First-principles data

clean Mo(110), reaction [C5H13O2Si]* + Ru(tmm)(CO)3 → [C5H13O2Si]Ru(tmm)(CO)2* + CO (Ru(tmm)(CO)3 = tricarbonyl(trimethylenemethane)ruthenium) at a full inhibitor layer of trimethoxy(propyl)silane (bound by Si(nPr)(OMe)3 → SiC5H13O2* + CH2O* + ½ H2; 2.0 per nm²), 1.54 nm² cell, gas at 10 Pa
functional: transition-state theory on optB88-vdW//r2SCAN+rVV10
remark: not checked against measurements; from a constrained structure, not a true saddle; with estimated vibrations
log10 of the rate constant from the adsorbed state in s⁻¹ at 250 °C: -7.3

low-density a-InGaZnO₄ (ρ = 4.75 g/cm³), H atom (neighbours Ga at 1.56 Å (which has 3 O); nearest O at 2.65 and 2.73 Å) at interstitial H (charge -1; as H on metal; nearest metals Ga at 1.6 Å, Zn at 2.4 Å, Ga at 3.3 Å, Zn at 3.4 Å and Zn at 3.5 Å)
functional: LAK on r2SCAN geometries
remark: such values missed their lab check, which had only other elements; a learned potential made the glass; usually not the lowest form at this charge
C_Q (e²qQ/h) of ²H: 0.072 MHz
electric-field-gradient (EFG) asymmetry η: 0.09

aqueous reaction with reactants H₂O₂ and GeH(OH)₂(GeH₃) and products H₂O and Ge(OH)₃(GeH₃), undissociated molecules at 1 mol/L in pure water, no explicit solvent
functional: ωB97M-V/C-PCM//B3LYP-D4
remark: checked against only a few measurements
Gibbs free energy of reaction at 25 °C: -377.8 kJ/mol

amorphous SiO2 with 4.1 OH per nm², MoO2Cl2 adsorbed on a full inhibitor layer of butanoic acid (bound by nPrCOOH + OH* → C4H7O2* + H2O; 3.4 per nm²), 1.45 nm² cell
functional: r2SCAN+rVV10
remark: one patch of a glass that a learned potential made; the slab has a lower form
nearest-neighbour distance from the molecule's Mo to inhibitor O: 2.34 angstrom
Mo height of the precursor above the pristine layer's top heavy atom: -1.9 angstrom
net charge of the adsorbed molecule by Bader charge analysis: -0.05 e